Simulation summary

Within GW (G0W0@HSE06), beryllia (space group Pm-3n) is found to have a theoretical lowest direct band-gap energy E<sub>dir</sub> of 8.336 eV. In the lab, BeO (P63mc) shows a band gap of 10.6 eV. GeSiN<sub>2</sub>O (space group Cm) ((001)-plane biaxial strain: +1.5%) was studied in PBE0, where its theoretical lowest direct band-gap energy E<sub>dir</sub> equals 6.060 eV. Within DD-r2SCANH+SOC, Lu<sub>3</sub>CuO<sub>6</sub> (space group P-1) (uniaxial strain ∥ [100]: +2%) is found to have a theoretical lowest direct band-gap energy E<sub>dir</sub> of 2.770 eV. Within AM05, SrN<sub>6</sub> (space group Fddd) is found to have a theoretical lowest direct band-gap energy E<sub>dir</sub> of 3.500 eV. In<sub>4</sub>Ga<sub>2</sub>Sb<sub>5</sub>As (space group P3m1) was studied in SCAN0, where its theoretical lowest direct band-gap energy E<sub>dir</sub> equals 0.310 eV. Within HSE06, Ba3CaTe4 (space group Cmmm) is found to have a theoretical lowest direct band-gap energy E<sub>dir</sub> of 2.302 eV. AgCd<sub>2</sub>AlTe<sub>4</sub> (space group I-42m) ((001)-plane biaxial strain: -1.5%) was studied in HSE06, where its theoretical lowest direct band-gap energy E<sub>dir</sub> equals 1.836 eV, its energy relative to the unstrained structure equals 2.121 meV atom⁻¹ and its half-trace of the in-plane stress tensor (compression negative) equals -0.693 GPa. Within SCAN+rVV10, HfZrN<sub>2</sub>O (space group I4mm) is found to have a theoretical lowest direct band-gap energy E<sub>dir</sub> of 2.495 eV. Pb3Zn2Te5 (space group I-4m2) was studied in HSE06, where its theoretical lowest direct band-gap energy E<sub>dir</sub> equals 1.139 eV. Within DD-r2SCANH, ordered AuTlI<sub>1.5</sub>Br<sub>2.5</sub> (space group P1) ((001) in-plane biaxial strain of +3%, no out-of-plane cell relaxation) is found to have a theoretical lowest direct band-gap energy E<sub>dir</sub> of 1.803 eV. NaHgBiS4 (space group I-4) was studied in HSE06, where its theoretical lowest direct band-gap energy E<sub>dir</sub> equals 1.685 eV. Rb<sub>2</sub>H<sub>2</sub>Te (space group C2/c) ((100)-plane biaxial strain: -0.8%) was studied in HSE06, where its theoretical lowest direct band-gap energy E<sub>dir</sub> equals 3.736 eV. Within LDA (VWN), LiBeP (space group P4/nmm) (uniaxial strain ∥ [001]: +1.5%) is found to have a theoretical lowest direct band-gap energy E<sub>dir</sub> of 1.543 eV. Within PBE0+SOC, Sr<sub>2</sub>TeI<sub>2</sub> (space group R-3m) is found to have a theoretical lowest direct band-gap energy E<sub>dir</sub> of 4.694 eV. Within PBE0, BTe (space group R-3m) is found to have a theoretical lowest direct band-gap energy E<sub>dir</sub> of 4.006 eV. Within optB88-vdW, YGeNO<sub>2</sub> (space group Imma) is found to have a theoretical lowest direct band-gap energy E<sub>dir</sub> of 1.436 eV.